| compound | symmetry | case | functional | result |
|---|---|---|---|---|
| hexagonal LaMoGe3 | P63/mmc, No. 194 | - | DFT-PBEsol | DOS within ~0.2 eV of EF 0.378 states/eV per atom |
| 1T-PtSe2 | P-3m1 | +2% biaxial strain in the (0001) plane | DFT-r2SCAN | DOS within ~0.2 eV of EF 0.208 states/eV per atom |
| tetragonal MnCoNi6 | P4/mmm, No. 123 | -3% [110] uniaxial strain, lateral dimensions fixed | DFT-PBEsol | DOS within ~0.2 eV of EF 1.178 states/eV per atom; spin polarisation in the vicinity of the Fermi level -56.97 %; largest local spin magnetic moment μ_spin 3.140 μB; uniaxial stress (tension positive) -13.23 GPa |
| LiMgAuSn | F-43m | - | DFT-PBEsol | DOS within ~0.2 eV of EF 0.179 states/eV per atom |